crystal & symmetry & functional & formation energy [eV/atom] \\
\hline
Hg2ZnS3 & I-4m2 & PET-OMat-S+D3(BJ) (machine-learned potential) & -0.4 \\